Computed values

Compound, System, Functional, Remark, Initial-state O 1s binding-energy shift (relative to its element's mean in the defect-free film) [eV], Initial-state O 1s binding-energy shift (relative to the same atom without the defect) [eV]
amorphous InGaZnO4 generated with a cooling rate of 270 K/ps, "O atom (of a hydroxyl; neighbours Ga at 1.93 Å (which has 4 O), Zn at 2.00 Å (4 O), Ga at 2.29 Å (5 O); H at 0.968 Å; 0.97 Å from the defect) at interstitial H (charge +1; as a hydroxyl; nearest metals Ga at 2.5 Å, Zn at 2.5 Å, Ga at 2.7 Å, Ga at 3.4 Å and In at 3.4 Å)", r2SCAN meta-GGA, "not checked against measurements; a learned potential made the glass; without the cell's charged background, about 0.2 eV higher per unit of positive charge; with the core hole its sign may differ", 1.40, 1.99